Simulation summary

formula & symmetry & theory & ΔE$_{f}$ [eV/atom] & observed \\
\hline
CsNaBa$_{2}$Hg$_{2}$Te$_{2}$Se$_{2}$F$_{2}$ & C2/m & r²SCAN & -1.8 & - \\
HgCd$_{4}$TeSe$_{4}$ & I-4 & r2SCAN+rVV10 & -0.6 & - \\
Ir$_{4}$Zn & I4/m & r²SCAN & -0.1 & - \\
K$_{2}$Na$_{2}$BaSrO$_{4}$ & P-3m1 & r²SCAN & -1.8 & - \\
MgGeN2 & I-42d & r²SCAN & -0.7 & - \\
ZnAu2SnTe4 & I-42m & r2SCAN+rVV10 & -0.2 & - \\
α-SnS & Pnma & r2SCAN+rVV10 & -0.5 & formation enthalpy -101.8 kJ/mol, or -0.5275 eV/atom (298 K) \\
RaZn$_{3}$Se$_{4}$ & P3$_{1}$21 & r2SCAN+rVV10 & -1.1 & - \\
YCu$_{2}$Al$_{5}$ & Immm & r²SCAN & -0.4 & - \\
Zn2Al4Cr6Te15 & P31m & r2SCAN+rVV10 & -0.5 & - \\
Ag$_{4}$HgGe$_{2}$S$_{7}$ & Cc & r2SCAN+rVV10 & -0.3 & - \\
Th$_{2}$TiN$_{4}$ & Cmce & r²SCAN & -1.8 & - \\